DFT results

We ran harmonic transition-state theory on rev-vdW-DF2 on the reaction N(CH3)2* + NH3* → HN(CH3)2* + NH2* on Hf/N-terminated HfN(100) (remark: this method missed its lab check on barriers; the program warned about an electronic state; a lower minimum lies just before the saddle) and found that its log10 of the forward rate constant in s⁻¹ (200 °C, per site at unit coverages) is 10.0, its log10 of the forward rate constant in s⁻¹ (300 °C, per site at unit coverages) is 10.2 and its log10 of the forward rate constant in s⁻¹ (400 °C, per site at unit coverages) is 10.3. We ran HISS on an O vacancy with added H near the interface of SiO2 on the polar faces of 4H-SiC (0.9 Å into the amorphous SiO2 from interface 1, the Si face (0001) of 4H-SiC against SiO2) (remark: one site in one model; not checked against measurements) and found that its passivation reaction energy (negative if exothermic) exchanging atoms with H2 molecules (Fermi level at mid-gap of 4H-SiC) is -0.08 eV.